Relaxed structures from a DFT study of these cases:
- a 2-atom Mn cluster on Ru(0001), with a full layer of H in fcc hollows
- a single Mn adatom on Ru(0001), with a full layer of H in fcc hollows
- a 3-atom Mn cluster on Ru(0001), with a full layer of H in fcc hollows
- a 4-atom Mn cluster on Ru(0001), with a full layer of H in fcc hollows
- a 5-atom Mn cluster on Ru(0001), with a full layer of H in fcc hollows
- a 6-atom Mn cluster on Ru(0001), with a full layer of H in fcc hollows

They can include metastable forms and reference structures, such as a clean host or a free molecule. Learned potentials proposed many of the starting structures, and made any amorphous part.

A slab (H16Mn2Ru64, net moment 0.8 μB), relaxed in RPBE with the first 32 atoms held:
82
Lattice="10.788 0 0 -5.394 9.3427 0 0 0 25.9" pbc="T T F"
Ru -0.002 1.559 2
Ru 2.695 1.559 2
Ru 5.392 1.559 2
Ru 8.089 1.559 2
Ru -1.35 3.894 2
Ru 1.347 3.894 2
Ru 4.044 3.894 2
Ru 6.741 3.894 2
Ru -2.699 6.23 2
Ru -0.002 6.23 2
Ru 2.695 6.23 2
Ru 5.392 6.23 2
Ru -4.047 8.566 2
Ru -1.35 8.566 2
Ru 1.347 8.566 2
Ru 4.044 8.566 2
Ru 1.347 0.78 4.126
Ru 4.044 0.78 4.126
Ru 6.741 0.78 4.126
Ru 9.438 0.78 4.126
Ru -0.002 3.116 4.126
Ru 2.695 3.116 4.126
Ru 5.392 3.116 4.126
Ru 8.089 3.116 4.126
Ru -1.35 5.452 4.126
Ru 1.347 5.452 4.126
Ru 4.044 5.452 4.126
Ru 6.741 5.452 4.126
Ru -2.699 7.787 4.126
Ru -0.002 7.787 4.126
Ru 2.695 7.787 4.126
Ru 5.392 7.787 4.126
Ru -0.002 1.557 6.283
Ru 2.698 1.558 6.277
Ru 5.392 1.559 6.269
Ru 8.086 1.558 6.277
Ru -1.351 3.895 6.276
Ru 1.347 3.895 6.276
Ru 4.045 3.892 6.277
Ru 6.738 3.893 6.277
Ru -2.701 6.232 6.283
Ru -0.002 6.231 6.276
Ru 2.697 6.232 6.283
Ru 5.392 6.23 6.279
Ru -4.047 8.566 6.279
Ru -1.35 8.569 6.277
Ru 1.345 8.569 6.277
Ru 4.043 8.566 6.278
Ru 1.342 0.776 8.435
Ru 9.441 0.776 8.435
Ru -0.002 3.118 8.433
Ru 2.675 3.128 8.428
Ru 8.108 3.128 8.427
Ru -1.35 5.451 8.433
Ru 1.345 5.451 8.433
Ru 4.045 5.458 8.435
Ru 6.739 5.457 8.435
Ru -2.705 7.787 8.435
Ru -0.002 7.765 8.427
Ru 2.7 7.787 8.435
Ru 5.392 7.788 8.433
Ru 4.025 0.77 8.477
Ru 6.758 0.77 8.477
Ru 5.392 3.137 8.477
H -0.002 0.007 9.491
H 2.703 0.008 9.513
H 8.08 0.007 9.512
H -1.345 2.345 9.488
H 1.34 2.345 9.489
H 3.99 2.368 9.536
H 6.793 2.367 9.536
H -2.691 4.675 9.489
H -0.002 4.673 9.488
H 2.686 4.675 9.489
H 5.391 4.664 9.513
H -4.044 7.007 9.491
H -1.348 7 9.489
H 1.343 7 9.488
H 4.039 7.007 9.491
H -0.002 9.285 9.537
Mn 5.391 1.559 10.627
Mn 5.345 1.629 13.105

A slab (H16Mn2Ru64, net moment 1 μB), relaxed in PBEsol with the first 32 atoms held:
82
Lattice="10.788 0 0 -5.394 9.3427 0 0 0 25.9" pbc="T T F"
Ru -0.002 1.559 2
Ru 2.695 1.559 2
Ru 5.392 1.559 2
Ru 8.089 1.559 2
Ru -1.35 3.894 2
Ru 1.347 3.894 2
Ru 4.044 3.894 2
Ru 6.741 3.894 2
Ru -2.699 6.23 2
Ru -0.002 6.23 2
Ru 2.695 6.23 2
Ru 5.392 6.23 2
Ru -4.047 8.566 2
Ru -1.35 8.566 2
Ru 1.347 8.566 2
Ru 4.044 8.566 2
Ru 1.347 0.78 4.126
Ru 4.044 0.78 4.126
Ru 6.741 0.78 4.126
Ru 9.438 0.78 4.126
Ru -0.002 3.116 4.126
Ru 2.695 3.116 4.126
Ru 5.392 3.116 4.126
Ru 8.089 3.116 4.126
Ru -1.35 5.452 4.126
Ru 1.347 5.452 4.126
Ru 4.044 5.452 4.126
Ru 6.741 5.452 4.126
Ru -2.699 7.787 4.126
Ru -0.002 7.787 4.126
Ru 2.695 7.787 4.126
Ru 5.392 7.787 4.126
Ru -0.001 1.557 6.226
Ru 2.698 1.559 6.222
Ru 5.393 1.559 6.216
Ru 8.087 1.559 6.222
Ru -1.349 3.895 6.219
Ru 1.346 3.895 6.219
Ru 4.045 3.893 6.222
Ru 6.74 3.893 6.222
Ru -2.7 6.231 6.226
Ru -0.001 6.229 6.219
Ru 2.697 6.231 6.226
Ru 5.393 6.23 6.223
Ru -4.047 8.566 6.223
Ru -1.349 8.568 6.222
Ru 1.346 8.568 6.222
Ru 4.044 8.566 6.223
Ru 1.344 0.776 8.329
Ru 9.441 0.776 8.329
Ru -0.002 3.116 8.326
Ru 2.673 3.128 8.322
Ru 8.111 3.128 8.322
Ru -1.349 5.451 8.326
Ru 1.346 5.451 8.326
Ru 4.046 5.457 8.329
Ru 6.739 5.456 8.329
Ru -2.704 7.787 8.329
Ru -0.001 7.762 8.323
Ru 2.701 7.787 8.329
Ru 5.393 7.787 8.326
Ru 4.018 0.764 8.359
Ru 6.767 0.765 8.36
Ru 5.393 3.147 8.359
H -0.001 0.005 9.364
H 2.693 0.001 9.388
H 8.093 0 9.388
H -1.342 2.342 9.363
H 1.339 2.342 9.363
H 3.979 2.374 9.401
H 6.806 2.374 9.404
H -2.69 4.677 9.363
H -0.001 4.673 9.359
H 2.687 4.677 9.363
H 5.392 4.676 9.388
H -4.044 7.007 9.364
H -1.35 6.999 9.363
H 1.346 6.999 9.363
H 4.041 7.007 9.364
H -0.002 9.27 9.404
Mn 5.39 1.56 10.372
Mn 5.395 1.568 12.668

A slab (H16Mn3Ru64, net moment 3.9 μB), relaxed in r2SCAN+rVV10 with the first 32 atoms held:
83
Lattice="10.788 0 0 -5.394 9.3427 0 0 0 25.9" pbc="T T F"
Ru -0.002 1.559 2
Ru 2.695 1.559 2
Ru 5.392 1.559 2
Ru 8.089 1.559 2
Ru -1.35 3.894 2
Ru 1.347 3.894 2
Ru 4.044 3.894 2
Ru 6.741 3.894 2
Ru -2.699 6.23 2
Ru -0.002 6.23 2
Ru 2.695 6.23 2
Ru 5.392 6.23 2
Ru -4.047 8.566 2
Ru -1.35 8.566 2
Ru 1.347 8.566 2
Ru 4.044 8.566 2
Ru 1.347 0.78 4.126
Ru 4.044 0.78 4.126
Ru 6.741 0.78 4.126
Ru 9.438 0.78 4.126
Ru -0.002 3.116 4.126
Ru 2.695 3.116 4.126
Ru 5.392 3.116 4.126
Ru 8.089 3.116 4.126
Ru -1.35 5.452 4.126
Ru 1.347 5.452 4.126
Ru 4.044 5.452 4.126
Ru 6.741 5.452 4.126
Ru -2.699 7.787 4.126
Ru -0.002 7.787 4.126
Ru 2.695 7.787 4.126
Ru 5.392 7.787 4.126
Ru -0.002 1.558 6.234
Ru 2.695 1.555 6.226
Ru 5.392 1.559 6.238
Ru 8.09 1.554 6.225
Ru -1.354 3.892 6.234
Ru 1.349 3.893 6.234
Ru 4.047 3.897 6.226
Ru 6.736 3.899 6.226
Ru -2.701 6.231 6.234
Ru -0.002 6.234 6.234
Ru 2.696 6.231 6.234
Ru 5.39 6.227 6.217
Ru -4.046 8.569 6.217
Ru -1.356 8.568 6.226
Ru 1.351 8.568 6.225
Ru 4.039 8.568 6.224
Ru 4.064 0.79 8.334
Ru 6.723 0.79 8.334
Ru -0.003 3.141 8.336
Ru 2.692 3.118 8.334
Ru 5.394 3.094 8.334
Ru 8.094 3.117 8.335
Ru -1.331 5.44 8.337
Ru 1.325 5.441 8.336
Ru 0 7.783 8.335
Ru 5.404 7.781 8.291
Ru 1.339 0.799 8.395
Ru 9.442 0.795 8.39
Ru 4.024 5.449 8.396
Ru 6.756 5.448 8.388
Ru -2.688 7.776 8.388
Ru 2.685 7.776 8.391
H 2.742 0.03 9.424
H 5.391 0.003 9.38
H 8.055 0.021 9.428
H 1.383 2.345 9.385
H 4.047 2.335 9.38
H 6.74 2.338 9.38
H 9.398 2.344 9.384
H 2.707 4.638 9.385
H 5.39 4.618 9.424
H 8.073 4.639 9.383
H -0.002 4.673 9.398
H -1.33 7.04 9.383
H 1.321 7.04 9.384
H -0.018 0.598 9.629
H -3.581 6.739 9.604
H 3.52 6.724 9.629
Mn 5.327 6.251 10.506
Mn 4.075 8.547 10.529
Mn -4.098 8.613 10.506

A slab (H16Mn3Ru64, net moment 3.7 μB), relaxed in r2SCAN+rVV10 with the first 32 atoms held:
83
Lattice="10.788 0 0 -5.394 9.3427 0 0 0 25.9" pbc="T T F"
Ru -0.002 1.559 2
Ru 2.695 1.559 2
Ru 5.392 1.559 2
Ru 8.089 1.559 2
Ru -1.35 3.894 2
Ru 1.347 3.894 2
Ru 4.044 3.894 2
Ru 6.741 3.894 2
Ru -2.699 6.23 2
Ru -0.002 6.23 2
Ru 2.695 6.23 2
Ru 5.392 6.23 2
Ru -4.047 8.566 2
Ru -1.35 8.566 2
Ru 1.347 8.566 2
Ru 4.044 8.566 2
Ru 1.347 0.78 4.126
Ru 4.044 0.78 4.126
Ru 6.741 0.78 4.126
Ru 9.438 0.78 4.126
Ru -0.002 3.116 4.126
Ru 2.695 3.116 4.126
Ru 5.392 3.116 4.126
Ru 8.089 3.116 4.126
Ru -1.35 5.452 4.126
Ru 1.347 5.452 4.126
Ru 4.044 5.452 4.126
Ru 6.741 5.452 4.126
Ru -2.699 7.787 4.126
Ru -0.002 7.787 4.126
Ru 2.695 7.787 4.126
Ru 5.392 7.787 4.126
Ru -0.002 1.559 6.229
Ru 2.694 1.559 6.227
Ru 5.393 1.558 6.226
Ru 8.091 1.56 6.229
Ru -1.351 3.897 6.234
Ru 1.347 3.894 6.232
Ru 4.043 3.896 6.227
Ru 6.738 3.897 6.225
Ru -2.702 6.232 6.23
Ru -0.004 6.23 6.234
Ru 2.695 6.231 6.229
Ru 5.394 6.232 6.226
Ru -4.049 8.564 6.226
Ru -1.354 8.566 6.225
Ru 1.347 8.564 6.229
Ru 4.046 8.564 6.235
Ru 4.068 0.795 8.329
Ru 6.742 0.779 8.337
Ru 9.415 0.798 8.338
Ru -0.004 3.125 8.342
Ru 2.688 3.12 8.338
Ru 5.391 3.087 8.329
Ru 8.094 3.112 8.338
Ru -1.339 5.445 8.342
Ru 1.338 5.449 8.342
Ru 0.004 7.785 8.339
Ru 2.668 7.798 8.338
Ru 1.346 0.811 8.367
Ru 4.017 5.437 8.368
Ru 6.754 5.436 8.372
Ru -2.678 7.784 8.373
Ru 5.378 7.795 8.382
H 2.768 0.034 9.392
H 5.396 0.008 9.375
H 8.082 0.006 9.387
H -0.036 0.062 9.396
H 1.348 2.326 9.4
H 4.054 2.331 9.381
H 6.737 2.331 9.375
H 9.426 2.341 9.385
H 5.399 4.594 9.392
H -0.004 4.674 9.388
H 2.705 4.678 9.4
H 8.073 4.664 9.391
H -1.35 7.027 9.391
H 1.338 7.017 9.385
H 3.974 7.008 9.396
H -3.852 6.896 9.486
Mn 5.328 6.127 10.551
Mn -3.99 8.674 10.551
Mn 5.753 7.579 12.66

A slab (H16Mn3Ru64, net moment 3.4 μB), relaxed in r2SCAN+rVV10 with the first 32 atoms held:
83
Lattice="10.788 0 0 -5.394 9.3427 0 0 0 25.9" pbc="T T F"
Ru -0.002 1.559 2
Ru 2.695 1.559 2
Ru 5.392 1.559 2
Ru 8.089 1.559 2
Ru -1.35 3.894 2
Ru 1.347 3.894 2
Ru 4.044 3.894 2
Ru 6.741 3.894 2
Ru -2.699 6.23 2
Ru -0.002 6.23 2
Ru 2.695 6.23 2
Ru 5.392 6.23 2
Ru -4.047 8.566 2
Ru -1.35 8.566 2
Ru 1.347 8.566 2
Ru 4.044 8.566 2
Ru 1.347 0.78 4.126
Ru 4.044 0.78 4.126
Ru 6.741 0.78 4.126
Ru 9.438 0.78 4.126
Ru -0.002 3.116 4.126
Ru 2.695 3.116 4.126
Ru 5.392 3.116 4.126
Ru 8.089 3.116 4.126
Ru -1.35 5.452 4.126
Ru 1.347 5.452 4.126
Ru 4.044 5.452 4.126
Ru 6.741 5.452 4.126
Ru -2.699 7.787 4.126
Ru -0.002 7.787 4.126
Ru 2.695 7.787 4.126
Ru 5.392 7.787 4.126
Ru -0.001 1.558 6.217
Ru 2.696 1.558 6.231
Ru 5.392 1.558 6.236
Ru 8.088 1.558 6.23
Ru -1.351 3.896 6.216
Ru 1.348 3.896 6.226
Ru 4.045 3.893 6.232
Ru 6.741 3.893 6.234
Ru -2.702 6.233 6.227
Ru -0.002 6.232 6.231
Ru 2.694 6.232 6.233
Ru 5.392 6.23 6.24
Ru -4.047 8.562 6.226
Ru -1.35 8.566 6.234
Ru 1.346 8.566 6.236
Ru 4.043 8.567 6.235
Ru 1.353 0.783 8.342
Ru 4.041 0.783 8.349
Ru 6.747 0.784 8.35
Ru -0.011 3.111 8.319
Ru 5.388 3.112 8.346
Ru -1.344 5.455 8.342
Ru 4.066 5.464 8.336
Ru 6.718 5.465 8.339
Ru -2.7 7.787 8.343
Ru -0.001 7.784 8.349
Ru 2.69 7.785 8.347
Ru 5.392 7.761 8.338
Ru 9.439 0.787 8.352
Ru 2.69 3.111 8.351
Ru 8.096 3.114 8.353
Ru 1.34 5.45 8.351
H 2.68 0.027 9.386
H 5.393 0.002 9.374
H 8.106 0.028 9.388
H 4.015 2.334 9.391
H 6.773 2.339 9.387
H 2.704 4.68 9.416
H 5.394 4.671 9.389
H 8.068 4.68 9.411
H -4.047 7.009 9.393
H -1.336 6.983 9.385
H 1.33 6.985 9.391
H 4.043 7.011 9.388
H 5.386 9.324 9.411
Mn 0.055 1.585 10.473
Mn -1.3 3.924 10.472
Mn 1.313 3.866 10.497
H -1.251 2.39 11.346
H 1.356 2.341 11.407
H 0.015 4.67 11.404

A slab (H16Mn3Ru64, net moment 3.8 μB), relaxed in RPBE with the first 32 atoms held:
83
Lattice="10.788 0 0 -5.394 9.3427 0 0 0 25.9" pbc="T T F"
Ru -0.002 1.559 2
Ru 2.695 1.559 2
Ru 5.392 1.559 2
Ru 8.089 1.559 2
Ru -1.35 3.894 2
Ru 1.347 3.894 2
Ru 4.044 3.894 2
Ru 6.741 3.894 2
Ru -2.699 6.23 2
Ru -0.002 6.23 2
Ru 2.695 6.23 2
Ru 5.392 6.23 2
Ru -4.047 8.566 2
Ru -1.35 8.566 2
Ru 1.347 8.566 2
Ru 4.044 8.566 2
Ru 1.347 0.78 4.126
Ru 4.044 0.78 4.126
Ru 6.741 0.78 4.126
Ru 9.438 0.78 4.126
Ru -0.002 3.116 4.126
Ru 2.695 3.116 4.126
Ru 5.392 3.116 4.126
Ru 8.089 3.116 4.126
Ru -1.35 5.452 4.126
Ru 1.347 5.452 4.126
Ru 4.044 5.452 4.126
Ru 6.741 5.452 4.126
Ru -2.699 7.787 4.126
Ru -0.002 7.787 4.126
Ru 2.695 7.787 4.126
Ru 5.392 7.787 4.126
Ru -0.002 1.556 6.282
Ru 2.693 1.555 6.274
Ru 5.393 1.558 6.285
Ru 8.092 1.554 6.274
Ru -1.353 3.892 6.281
Ru 1.349 3.893 6.281
Ru 4.046 3.898 6.274
Ru 6.737 3.901 6.275
Ru -2.704 6.233 6.282
Ru -0.001 6.234 6.281
Ru 2.697 6.232 6.283
Ru 5.391 6.229 6.266
Ru -4.046 8.567 6.266
Ru -1.357 8.566 6.275
Ru 1.352 8.566 6.274
Ru 4.041 8.568 6.273
Ru 4.058 0.787 8.425
Ru 6.729 0.787 8.426
Ru -0.003 3.138 8.425
Ru 2.693 3.117 8.42
Ru 5.394 3.1 8.425
Ru 8.095 3.116 8.423
Ru -1.335 5.443 8.425
Ru 1.327 5.442 8.425
Ru 0.001 7.782 8.424
Ru 5.404 7.78 8.393
Ru 1.342 0.798 8.5
Ru 9.442 0.793 8.498
Ru 4.025 5.447 8.5
Ru 6.753 5.446 8.496
Ru -2.688 7.779 8.496
Ru 2.687 7.777 8.498
H 5.392 0.004 9.484
H 4.049 2.334 9.483
H 6.739 2.337 9.484
H 1.385 2.354 9.495
H 9.397 2.351 9.495
H 2.701 4.631 9.495
H 8.078 4.637 9.494
H -0.004 4.674 9.497
H -1.325 7.036 9.495
H 1.315 7.037 9.496
H 2.748 0.035 9.562
H 8.055 0.021 9.566
H 5.39 4.611 9.562
H -0.019 0.625 9.781
H -3.577 6.737 9.753
H 3.496 6.711 9.781
Mn 5.313 6.271 10.612
Mn 4.117 8.523 10.625
Mn -4.123 8.615 10.612

A slab (H16Mn3Ru64, net moment 3.7 μB), relaxed in PBEsol with the first 32 atoms held:
83
Lattice="10.788 0 0 -5.394 9.3427 0 0 0 25.9" pbc="T T F"
Ru -0.002 1.559 2
Ru 2.695 1.559 2
Ru 5.392 1.559 2
Ru 8.089 1.559 2
Ru -1.35 3.894 2
Ru 1.347 3.894 2
Ru 4.044 3.894 2
Ru 6.741 3.894 2
Ru -2.699 6.23 2
Ru -0.002 6.23 2
Ru 2.695 6.23 2
Ru 5.392 6.23 2
Ru -4.047 8.566 2
Ru -1.35 8.566 2
Ru 1.347 8.566 2
Ru 4.044 8.566 2
Ru 1.347 0.78 4.126
Ru 4.044 0.78 4.126
Ru 6.741 0.78 4.126
Ru 9.438 0.78 4.126
Ru -0.002 3.116 4.126
Ru 2.695 3.116 4.126
Ru 5.392 3.116 4.126
Ru 8.089 3.116 4.126
Ru -1.35 5.452 4.126
Ru 1.347 5.452 4.126
Ru 4.044 5.452 4.126
Ru 6.741 5.452 4.126
Ru -2.699 7.787 4.126
Ru -0.002 7.787 4.126
Ru 2.695 7.787 4.126
Ru 5.392 7.787 4.126
Ru -0.003 1.557 6.228
Ru 2.695 1.556 6.224
Ru 5.394 1.558 6.226
Ru 8.091 1.554 6.224
Ru -1.353 3.893 6.224
Ru 1.348 3.894 6.225
Ru 4.046 3.897 6.224
Ru 6.737 3.901 6.226
Ru -2.702 6.232 6.225
Ru -0.001 6.233 6.224
Ru 2.696 6.232 6.228
Ru 5.392 6.222 6.207
Ru -4.041 8.57 6.207
Ru -1.357 8.566 6.226
Ru 1.351 8.567 6.224
Ru 4.036 8.57 6.211
Ru 4.06 0.788 8.325
Ru 6.728 0.787 8.326
Ru -0.004 3.138 8.323
Ru 2.693 3.117 8.322
Ru 5.394 3.098 8.325
Ru 8.096 3.116 8.324
Ru -1.338 5.444 8.323
Ru 1.327 5.443 8.323
Ru 0.002 7.782 8.324
Ru 5.405 7.78 8.286
Ru 1.342 0.812 8.377
Ru 9.441 0.798 8.378
Ru 4.014 5.439 8.377
Ru 6.759 5.443 8.377
Ru -2.682 7.776 8.377
Ru 2.681 7.775 8.378
H 2.749 0.032 9.423
H 5.393 0.001 9.365
H 8.063 0.017 9.431
H 4.049 2.334 9.366
H 6.742 2.338 9.365
H 1.373 2.357 9.374
H 9.407 2.351 9.373
H 2.692 4.64 9.374
H 5.393 4.611 9.423
H 8.085 4.646 9.373
H -0.005 4.675 9.376
H -1.329 7.026 9.373
H 1.32 7.029 9.373
H -0.029 0.606 9.694
H 3.507 6.73 9.694
H -3.608 6.755 9.66
Mn 5.309 6.314 10.352
Mn 4.187 8.483 10.356
Mn -4.162 8.596 10.352

A slab (H16Mn3Ru64, net moment 3 μB), relaxed in RPBE with the first 32 atoms held:
83
Lattice="10.788 0 0 -5.394 9.3427 0 0 0 25.9" pbc="T T F"
Ru -0.002 1.559 2
Ru 2.695 1.559 2
Ru 5.392 1.559 2
Ru 8.089 1.559 2
Ru -1.35 3.894 2
Ru 1.347 3.894 2
Ru 4.044 3.894 2
Ru 6.741 3.894 2
Ru -2.699 6.23 2
Ru -0.002 6.23 2
Ru 2.695 6.23 2
Ru 5.392 6.23 2
Ru -4.047 8.566 2
Ru -1.35 8.566 2
Ru 1.347 8.566 2
Ru 4.044 8.566 2
Ru 1.347 0.78 4.126
Ru 4.044 0.78 4.126
Ru 6.741 0.78 4.126
Ru 9.438 0.78 4.126
Ru -0.002 3.116 4.126
Ru 2.695 3.116 4.126
Ru 5.392 3.116 4.126
Ru 8.089 3.116 4.126
Ru -1.35 5.452 4.126
Ru 1.347 5.452 4.126
Ru 4.044 5.452 4.126
Ru 6.741 5.452 4.126
Ru -2.699 7.787 4.126
Ru -0.002 7.787 4.126
Ru 2.695 7.787 4.126
Ru 5.392 7.787 4.126
Ru 0.001 1.559 6.281
Ru 2.694 1.557 6.276
Ru 5.391 1.56 6.282
Ru 8.091 1.559 6.274
Ru -1.35 3.896 6.28
Ru 1.349 3.893 6.277
Ru 4.045 3.896 6.276
Ru 6.737 3.9 6.278
Ru -2.7 6.231 6.277
Ru -0.002 6.23 6.281
Ru 2.697 6.228 6.282
Ru 5.394 6.231 6.272
Ru -4.048 8.564 6.272
Ru -1.357 8.567 6.278
Ru 1.347 8.565 6.274
Ru 4.04 8.568 6.269
Ru 4.06 0.791 8.43
Ru 6.747 0.777 8.432
Ru 9.417 0.794 8.428
Ru 0.001 3.121 8.434
Ru 2.689 3.12 8.43
Ru 5.391 3.096 8.43
Ru 8.094 3.111 8.428
Ru -1.33 5.44 8.43
Ru 1.344 5.447 8.435
Ru 0.005 7.786 8.428
Ru 2.673 7.798 8.428
Ru 5.371 7.799 8.416
Ru 1.35 0.794 8.486
Ru 4.033 5.442 8.486
Ru 6.76 5.451 8.489
Ru -2.688 7.771 8.489
H 5.399 0.009 9.486
H 8.081 0.007 9.502
H -0.014 0.101 9.535
H 1.348 2.33 9.509
H 4.051 2.333 9.493
H 6.738 2.328 9.486
H 9.43 2.341 9.49
H 8.09 4.639 9.496
H -0.004 4.674 9.498
H 2.702 4.676 9.509
H -1.321 7.025 9.496
H 1.34 7.014 9.491
H 3.951 6.97 9.536
H 2.74 0.036 9.556
H 5.385 4.617 9.556
H -3.58 6.739 9.848
Mn 5.455 6.245 10.6
Mn -4.029 8.505 10.6
Mn 5.102 7.955 12.408

A slab (H16Mn3Ru64, net moment 3.6 μB), relaxed in PBEsol with the first 32 atoms held:
83
Lattice="10.788 0 0 -5.394 9.3427 0 0 0 25.9" pbc="T T F"
Ru -0.002 1.559 2
Ru 2.695 1.559 2
Ru 5.392 1.559 2
Ru 8.089 1.559 2
Ru -1.35 3.894 2
Ru 1.347 3.894 2
Ru 4.044 3.894 2
Ru 6.741 3.894 2
Ru -2.699 6.23 2
Ru -0.002 6.23 2
Ru 2.695 6.23 2
Ru 5.392 6.23 2
Ru -4.047 8.566 2
Ru -1.35 8.566 2
Ru 1.347 8.566 2
Ru 4.044 8.566 2
Ru 1.347 0.78 4.126
Ru 4.044 0.78 4.126
Ru 6.741 0.78 4.126
Ru 9.438 0.78 4.126
Ru -0.002 3.116 4.126
Ru 2.695 3.116 4.126
Ru 5.392 3.116 4.126
Ru 8.089 3.116 4.126
Ru -1.35 5.452 4.126
Ru 1.347 5.452 4.126
Ru 4.044 5.452 4.126
Ru 6.741 5.452 4.126
Ru -2.699 7.787 4.126
Ru -0.002 7.787 4.126
Ru 2.695 7.787 4.126
Ru 5.392 7.787 4.126
Ru -0.003 1.559 6.229
Ru 2.697 1.559 6.221
Ru 5.396 1.557 6.234
Ru 8.092 1.555 6.228
Ru -1.351 3.892 6.227
Ru 1.347 3.894 6.226
Ru 4.045 3.893 6.221
Ru 6.739 3.895 6.218
Ru -2.701 6.231 6.227
Ru 0 6.232 6.227
Ru 2.694 6.231 6.229
Ru 5.393 6.222 6.207
Ru -4.04 8.569 6.207
Ru -1.351 8.567 6.218
Ru 1.351 8.565 6.228
Ru 4.036 8.57 6.211
Ru 4.065 0.783 8.324
Ru 6.73 0.786 8.331
Ru -0.001 3.139 8.326
Ru 2.692 3.118 8.323
Ru 5.401 3.096 8.324
Ru 8.092 3.118 8.328
Ru 1.327 5.44 8.326
Ru 6.758 5.441 8.347
Ru -1.363 5.459 8.334
Ru -2.68 7.778 8.347
Ru -0.003 7.784 8.328
Ru 5.426 7.768 8.266
Ru 1.347 0.799 8.373
Ru 9.448 0.788 8.385
Ru 4.028 5.441 8.373
Ru 2.694 7.774 8.385
H 2.735 0.026 9.425
H 5.396 0.003 9.373
H 8.082 0.006 9.444
H 4.048 2.335 9.36
H 6.741 2.334 9.373
H 1.374 2.353 9.372
H 9.412 2.354 9.37
H 2.695 4.642 9.372
H 5.391 4.626 9.425
H -0.013 4.68 9.371
H 8.072 4.693 9.389
H -1.377 7.014 9.39
H 1.319 7.023 9.37
H -0.019 0.578 9.674
H 3.536 6.735 9.674
Mn 5.382 6.299 10.328
Mn -4.112 8.54 10.328
Mn 4.207 8.472 10.353
H 5.476 7.739 11.494

A slab (H16Mn4Ru64, net moment 0.8 μB), relaxed in r2SCAN+rVV10 with the first 32 atoms held:
84
Lattice="10.788 0 0 -5.394 9.3427 0 0 0 25.9" pbc="T T F"
Ru -0.002 1.559 2
Ru 2.695 1.559 2
Ru 5.392 1.559 2
Ru 8.089 1.559 2
Ru -1.35 3.894 2
Ru 1.347 3.894 2
Ru 4.044 3.894 2
Ru 6.741 3.894 2
Ru -2.699 6.23 2
Ru -0.002 6.23 2
Ru 2.695 6.23 2
Ru 5.392 6.23 2
Ru -4.047 8.566 2
Ru -1.35 8.566 2
Ru 1.347 8.566 2
Ru 4.044 8.566 2
Ru 1.347 0.78 4.126
Ru 4.044 0.78 4.126
Ru 6.741 0.78 4.126
Ru 9.438 0.78 4.126
Ru -0.002 3.116 4.126
Ru 2.695 3.116 4.126
Ru 5.392 3.116 4.126
Ru 8.089 3.116 4.126
Ru -1.35 5.452 4.126
Ru 1.347 5.452 4.126
Ru 4.044 5.452 4.126
Ru 6.741 5.452 4.126
Ru -2.699 7.787 4.126
Ru -0.002 7.787 4.126
Ru 2.695 7.787 4.126
Ru 5.392 7.787 4.126
Ru 0.003 1.557 6.237
Ru 2.698 1.556 6.23
Ru 5.396 1.557 6.24
Ru 8.093 1.556 6.23
Ru -1.351 3.89 6.236
Ru 1.35 3.893 6.236
Ru 4.048 3.894 6.231
Ru 6.741 3.895 6.233
Ru -2.696 6.229 6.233
Ru 0.002 6.232 6.236
Ru 2.699 6.227 6.238
Ru 5.396 6.222 6.224
Ru -4.038 8.566 6.224
Ru -1.35 8.565 6.233
Ru 1.351 8.564 6.23
Ru 4.043 8.566 6.229
Ru 4.07 0.791 8.331
Ru 6.732 0.785 8.331
Ru 0.003 3.137 8.333
Ru 2.696 3.115 8.331
Ru 5.396 3.088 8.331
Ru 8.097 3.115 8.333
Ru -1.331 5.441 8.329
Ru 1.331 5.437 8.333
Ru 0.003 7.781 8.333
Ru 5.405 7.78 8.288
Ru 1.354 0.801 8.376
Ru 9.446 0.791 8.381
Ru 4.029 5.435 8.377
Ru 6.756 5.442 8.383
Ru -2.683 7.779 8.383
Ru 2.689 7.775 8.381
H 2.761 0.02 9.418
H 5.4 0 9.378
H 8.059 0.017 9.429
H 4.049 2.334 9.38
H 6.747 2.332 9.378
H 9.411 2.342 9.377
H 1.38 2.351 9.379
H 2.701 4.636 9.379
H 5.407 4.607 9.418
H 8.082 4.643 9.38
H 0 4.672 9.391
H -1.328 7.029 9.381
H 1.33 7.03 9.377
H -0.007 0.545 9.601
H 3.57 6.739 9.602
H -3.637 6.771 9.598
Mn 5.347 6.207 10.493
Mn 4.114 8.525 10.496
Mn -4.049 8.617 10.493
Mn 5.801 7.552 12.629
